Computed values

Calculations on Na4NpO4(OH)3·2H2O [P-1] with r²SCAN + SOC yield a VB spin splitting of 0.00 meV, a linear spin-splitting coefficient for holes of 0.00 eV Å, a conduction-band spin splitting Δ$_{c}$ of 0.00 meV and a k-linear conduction-band spin-splitting coefficient of 0.00 eV Å.

With r²SCAN + SOC, we obtain for RaZnAsF [P4/nmm] a VB spin splitting of 0.00 meV, a linear spin-splitting coefficient for holes of 0.00 eV Å, a conduction-band spin splitting Δ$_{c}$ of 0.00 meV and a k-linear conduction-band spin-splitting coefficient of 0.00 eV Å.

With r²SCAN + SOC, we obtain for C13H13ClN2O [P-1] a VB spin splitting of 0.00 meV, a linear spin-splitting coefficient for holes of 0.00 eV Å, a conduction-band spin splitting Δ$_{c}$ of 0.00 meV and a k-linear conduction-band spin-splitting coefficient of 0.00 eV Å.

Calculations on C$_{14}$H$_{10}$N$_{4}$S$_{2}$ [P2$_{1}$/c] with r²SCAN + SOC yield a VB spin splitting of 0.00 meV, a linear spin-splitting coefficient for holes of 0.00 eV Å, a conduction-band spin splitting Δ$_{c}$ of 0.00 meV and a k-linear conduction-band spin-splitting coefficient of 0.00 eV Å.

With r²SCAN + SOC, we obtain for Sr$_{2}$CuReN$_{4}$ [P2$_{1}$/m] a VB spin splitting of 0.00 meV, a linear spin-splitting coefficient for holes of 0.00 eV Å, a conduction-band spin splitting Δ$_{c}$ of 0.00 meV and a k-linear conduction-band spin-splitting coefficient of 0.00 eV Å.

Calculations on C$_{13}$H$_{18}$N$_{2}$O [P2$_{1}$] with r²SCAN + SOC yield a VB spin splitting of 0.00 meV and a conduction-band spin splitting Δ$_{c}$ of 0.00 meV.

Calculations on Ca4O3(OH)2 [P-3m1] with r²SCAN + SOC yield a VB spin splitting of 0.00 meV, a linear spin-splitting coefficient for holes of 0.00 eV Å, a conduction-band spin splitting Δ$_{c}$ of 0.00 meV and a k-linear conduction-band spin-splitting coefficient of 0.00 eV Å.

With r²SCAN + SOC, we obtain for C$_{4}$H$_{7}$NO$_{4}$ (aspartic acid) [C2/c] a VB spin splitting of 0.00 meV, a linear spin-splitting coefficient for holes of 0.00 eV Å, a conduction-band spin splitting Δ$_{c}$ of 0.00 meV and a k-linear conduction-band spin-splitting coefficient of 0.00 eV Å.

Calculations on CdBeTe$_{2}$ [Cm] with r²SCAN + SOC yield a VB spin splitting of 9 meV, a linear spin-splitting coefficient for holes of 0.42 eV Å, a conduction-band spin splitting Δ$_{c}$ of 0.00 meV and a k-linear conduction-band spin-splitting coefficient of 0.08 eV Å.

With r²SCAN + SOC, we obtain for C$_{15}$H$_{18}$N$_{2}$O$_{5}$ [P$\bar{1}$] a VB spin splitting of 0.00 meV, a linear spin-splitting coefficient for holes of 0.00 eV Å, a conduction-band spin splitting Δ$_{c}$ of 0.00 meV and a k-linear conduction-band spin-splitting coefficient of 0.00 eV Å.

Calculations on zincospiroffite (Zn$_{2}$Te$_{3}$O$_{8}$) with r²SCAN + SOC yield a VB spin splitting of 0.00 meV, a linear spin-splitting coefficient for holes of 0.00 eV Å, a conduction-band spin splitting Δ$_{c}$ of 0.00 meV and a k-linear conduction-band spin-splitting coefficient of 0.00 eV Å.

Calculations on K$_{2}$AgNpO$_{6}$ [I4/mmm] with r²SCAN + SOC (remark: Its Ag is formally divalent, but has no moment here. Opposed spins weren't tried, and may lie lower and have a far wider gap, so this state and its values may be false) yield a VB spin splitting of 0.00 meV, a linear spin-splitting coefficient for holes of 0.00 eV Å, a conduction-band spin splitting Δ$_{c}$ of 0.00 meV and a k-linear conduction-band spin-splitting coefficient of 0.00 eV Å.

With r²SCAN + SOC, we obtain for rosenhahnite (Ca$_{3}$Si$_{3}$O$_{8}$(OH)$_{2}$) a VB spin splitting of 0.00 meV, a linear spin-splitting coefficient for holes of 0.00 eV Å, a conduction-band spin splitting Δ$_{c}$ of 0.00 meV and a k-linear conduction-band spin-splitting coefficient of 0.00 eV Å.

Calculations on HgZnTe2 [Cm] with r²SCAN + SOC yield a VB spin splitting of 0.00 meV, a linear spin-splitting coefficient for holes of 0.34 eV Å, a conduction-band spin splitting Δ$_{c}$ of 0.00 meV and a k-linear conduction-band spin-splitting coefficient of 0.20 eV Å.

With r²SCAN + SOC, we obtain for MgBr$_{2}$·2H$_{2}$O [C2/m] a VB spin splitting of 0.00 meV, a linear spin-splitting coefficient for holes of 0.00 eV Å, a conduction-band spin splitting Δ$_{c}$ of 0.00 meV and a k-linear conduction-band spin-splitting coefficient of 0.00 eV Å.

Calculations on C9H9F3N4O4 [P-1] with r²SCAN + SOC yield a VB spin splitting of 0.00 meV, a linear spin-splitting coefficient for holes of 0.00 eV Å, a conduction-band spin splitting Δ$_{c}$ of 0.00 meV and a k-linear conduction-band spin-splitting coefficient of 0.00 eV Å.

With r²SCAN + SOC, we obtain for tetragonal Tl2CeSe2Cl2 [No. 139] a VB spin splitting of 0.00 meV, a linear spin-splitting coefficient for holes of 0.00 eV Å, a conduction-band spin splitting Δ$_{c}$ of 0.00 meV and a k-linear conduction-band spin-splitting coefficient of 0.00 eV Å.

With r²SCAN + SOC, we obtain for TlY(SeO$_{4}$)$_{2}$ [C2/m] a VB spin splitting of 0.00 meV, a linear spin-splitting coefficient for holes of 0.00 eV Å, a conduction-band spin splitting Δ$_{c}$ of 0.00 meV and a k-linear conduction-band spin-splitting coefficient of 0.00 eV Å.

Calculations on fangite (Tl$_{3}$AsS$_{4}$) with r²SCAN + SOC yield a VB spin splitting of 0.00 meV, a linear spin-splitting coefficient for holes of 0.00 eV Å, a conduction-band spin splitting Δ$_{c}$ of 0.00 meV and a k-linear conduction-band spin-splitting coefficient of 0.00 eV Å.

With r²SCAN + SOC, we obtain for K$_{2}$Ca$_{4}$USi$_{4}$O$_{16}$ [P$\bar{1}$] a VB spin splitting of 0.00 meV, a linear spin-splitting coefficient for holes of 0.00 eV Å, a conduction-band spin splitting Δ$_{c}$ of 0.00 meV and a k-linear conduction-band spin-splitting coefficient of 0.00 eV Å.

Calculations on HfBr$_{2}$Cl$_{6}$ [C2/c] with r²SCAN + SOC yield a VB spin splitting of 0.00 meV, a linear spin-splitting coefficient for holes of 0.00 eV Å, a conduction-band spin splitting Δ$_{c}$ of 0.00 meV and a k-linear conduction-band spin-splitting coefficient of 0.00 eV Å.

With r²SCAN + SOC, we obtain for Sr$_{2}$Nb$_{2}$O$_{7}$ (strontium pyroniobate) [Cmcm] a VB spin splitting of 0.00 meV, a linear spin-splitting coefficient for holes of 0.00 eV Å, a conduction-band spin splitting Δ$_{c}$ of 0.00 meV and a k-linear conduction-band spin-splitting coefficient of 0.00 eV Å.

With r²SCAN + SOC, we obtain for Bi$_{2}$ZnTiO$_{6}$ (bismuth zinc titanate) [P4mm] a VB spin splitting of 2 meV, a linear spin-splitting coefficient for holes of 0.09 eV Å, a conduction-band spin splitting Δ$_{c}$ of 13 meV and a k-linear conduction-band spin-splitting coefficient of 0.38 eV Å.

With r²SCAN + SOC, we obtain for Ca$_{3}$Rh$_{2}$Ge$_{3}$O$_{12}$ [Ia$\bar{3}$d] a VB spin splitting of 0.00 meV, a linear spin-splitting coefficient for holes of 0.00 eV Å, a conduction-band spin splitting Δ$_{c}$ of 0.00 meV and a k-linear conduction-band spin-splitting coefficient of 0.00 eV Å.